DFT (r2SCAN) predicts that La4RuRh (C2/c) has a plasma frequency of 2.90 eV, an rms Fermi velocity ⟨v_F²⟩^(1/2) of 3.41 ×10⁵ m/s, an electrical resistivity times electron MFP of 21.4 ×10⁻¹⁶ Ω m², a plasma frequency along the direction where it is lowest of 1.96 eV, a largest principal plasma frequency of 3.36 eV and a product of resistivity and electron mean free path along the most favourable axis of 16.5 ×10⁻¹⁶ Ω m².
DFT (r2SCAN) gives Sc2InS (R3m) a modulus of elasticity in shear of 47.9 GPa, a Young's modulus of 120 GPa, a Poisson's ratio of 0.25, a density of 4.68 g/cc, a modulus of hydrostatic compression of 79.2 GPa and an A_U of 0.10.
r2SCAN+rVV10 predicts that InPS4 (P21/c) has an elastic constant C46 of -2.6 GPa.
r2SCAN+rVV10 gives Tl3LaTm2Se6 (C2/m) a Tm–Se nearest-neighbor distance of 2.83 angstrom, a La–Se nearest-neighbor distance of 2.98 angstrom and a Tl–Se nearest-neighbor distance of 3.23 angstrom.
DFT (r2SCAN) gives Ni2CuZn3 (P4/mmm) an ε_2^inter(3 eV) of 8.8 and an ε_2^inter(5 eV) of 7.9.
r2SCAN+U predicts that K2Na2W3MoO12 (Amm2) has a modulus of the sodium nuclear quadrupole coupling e²Qq/h of 0.241 MHz and a highest-frequency Na NQR line of 0.123 MHz.
DFT (r2SCAN) gives Na3Tm2ScSe6 (C2/m) an electron effective mass along the b axis of 0.53 m₀, an electron m* at 6° relative to the a axis of 0.59 m₀ and a m_e* (6° from c*) of 0.98 m₀.
DFT (r2SCAN) predicts that SrPuV2O8 (I-4m2) has a 300 K effective density of valence-band states N_V of 7.3e+20 cm⁻³, a VB1–VB2 splitting in the spin channel of the VBM of 0.02 eV and an energy separation between the spin-up and spin-down valence-band maxima of 0.49 eV.
r2SCAN+rVV10 predicts that C15H15Cl2N3O4 (P-1) has a ΔE(VB1–VB2) of 0.02 eV.
DFT (r2SCAN) predicts that RuW2Se4 (P-1) has an elastic constant C11 of 141 GPa, an elastic constant C12 of 12.8 GPa, an elastic constant C13 of 4.3 GPa, an elastic constant C22 of 138 GPa, an elastic constant C23 of 7.5 GPa and an elastic constant C33 of 126 GPa.
r2SCAN+rVV10 gives antimony-121 Mössbauer spectra of Y4SbAsTe2 (P2/m) a δ_IS (Sb, rel. to InSb) of 1.70 mm/s, a quadrupolar coupling constant at the Sb nucleus of -0.50 mm/s, an electric field gradient V_zz at Sb of 1.14 ×10²¹ V/m² and a (V_xx − V_yy)/V_zz at the Sb site of 0.41.
DFT (r2SCAN) predicts that VPd9Sn2 (P4/mmm) has a N(E_F) of 0.29 per eV per atom.
hybrid DFT (HSE06) gives K2SrBe2Cl8 (R-3m) a calculated E_g^dir of 6.53 eV and a calculated fundamental gap including spin–orbit effects of 6.43 eV.
r2SCAN+rVV10 shifted to the HSE06 gap gives C10H19NO (P21) a direct optical absorption onset E_onset at 1 μm⁻¹ of 6.46 eV, a calculated E_onset − E_g of 0.04 eV, a direct optical absorption onset E_onset at 10 μm⁻¹ of 6.81 eV, a direct absorption coefficient at 589 nm of 0.00 per μm and an ideal solar cell efficiency for a 0.5 μm thick absorber with direct absorption only of 0.0 %.
r2SCAN+U predicts that NaCrF4 (P21/c) has a hole eff. mass (b direction) of 7.8 m₀.
r2SCAN+rVV10 gives Na2CaIrCl8 (P2/m) an Ir–Cl nearest-neighbor distance of 2.31 angstrom, a Ca–Cl nearest-neighbor distance of 2.60 angstrom and a Na–Cl nearest-neighbor distance of 2.64 angstrom.
r2SCAN shifted to the HSE06 gap gives CuPO4 (P21/c) a real part of the refractive index at 589 nm with the electric field 55° off the a axis of 2.84, an index of refraction for b-polarized light (589 nm) of 3.69 and a principal index of refraction at λ = 589 nm with vibration direction 28° from c of 4.16.
DFT (r2SCAN) predicts that YPtAg2 (I4/mmm) has a ρλ along the worst axis of 18.1 ×10⁻¹⁶ Ω m².
DFT (r2SCAN) gives Fr2TcF7 (C2/c) a size of the spin moment per technetium atom with spin-orbit interaction included of 1.15 Bohr magnetons.
r2SCAN+rVV10 predicts that RbFe2Te3 (Cmcm) has a modulus of elasticity in shear of 10.0 GPa, a Young's modulus of 25.7 GPa, a Poisson's ratio of 0.28, a density of 5.11 g/cc, a modulus of hydrostatic compression of 19.4 GPa and an A_U of 1.2.
r2SCAN+U+rVV10 predicts that Cs2SrMnCl6 (Fm-3m) has a m_e* of 4.30 m₀.
DFT (r2SCAN) gives Sr2PtTiO6 (P21/c) a m* of holes at 3° from the a-axis of 2.5 m₀, a hole eff. mass (b direction) of 2.5 m₀ and a m_h* (3° from c*) of 3.5 m₀.
r2SCAN + SOC gives TiCrFeGa (F-43m) a spin-only magnetisation of 0.66 T.
r2SCAN+rVV10 predicts that Tl2UZr2Se6 (C2/m) has an electric field gradient V_zz at Tl of -7.31 ×10²¹ V/m², a (V_xx − V_yy)/V_zz at the Tl site of 0.17, an electric field gradient V_zz at Zr of -2.20 ×10²¹ V/m², a (V_xx − V_yy)/V_zz at the Zr site of 0.28, a modulus of the zirconium nuclear quadrupole coupling e²Qq/h of 9.37 MHz and a highest-frequency Zr NQR line of 2.77 MHz.
DFT (r2SCAN) predicts that NbPd2Pt (Pmmn) has a real part ε_1 of the complex permittivity for 633 nm light of 11 and an imaginary part of the dielectric constant at a wavelength of 633 nm of 30.
r2SCAN+U predicts that Y2TiVO6 (P21/c) has an average Bader charge of Y of 2.22 e, an average Bader charge of Ti of 2.32 e, an average Bader charge of V of 1.58 e and an average Bader charge of O of -1.39 e.
DFT (r2SCAN) predicts that YNb2O5N (P1) has a density-of-states mass of conduction electrons of 13 m₀, a conduction-band effective DOS at 300 K of 1.2e+21 cm⁻³, a splitting between the lowest and second-lowest conduction bands of 0.01 eV, a hole effective mass of 6.5 m₀, a m_dh* of 4.9 m₀ and a 300 K effective density of valence-band states N_V of 2.7e+20 cm⁻³.
r2SCAN+rVV10 predicts that Ba2HgBi2 (Cmc21) has a Bi 6p orbital occupancy per atom of 4.6 and a Bi 6p-band center vs. E_F (occupied states) of -1.52 eV.
DFT (r2SCAN) gives Pd8PtCu2 (C2/m) a Pd 4d orbital occupancy per atom of 9.3, a Pd 4d-band center vs. E_F (occupied states) of -2.62 eV, a Pt 5d orbital occupancy per atom of 9.0, a Pt 5d-band center vs. E_F (occupied states) of -3.10 eV, a Cu 3d orbital occupancy per atom of 9.8 and a Cu 3d-band center vs. E_F (occupied states) of -1.99 eV.
GW (G₀W₀@r2SCAN) predicts that thortveitite-type Zn2P2O7 has a calculated E_g^dir of 7.74 eV, a quasi-particle pole strength at the valence band top of 0.81, a quasiparticle residue at the bottom of the conduction band of 0.86, a calculated fundamental gap including spin–orbit effects of 7.12 eV and a calculated smallest direct gap including spin–orbit coupling (SOC) of 7.74 eV.
DFT (r2SCAN) predicts that Mg4PdAgAu2 (R-3m) has an average Bader charge of Mg of 1.60 e, an average Bader charge of Pd of -1.48 e, an average Bader charge of Ag of -0.99 e and an average Bader charge of Au of -1.96 e.
DFT (r2SCAN) gives GdB6O9(OH)3 (R3c) a heat of formation of -2.46 eV/atom.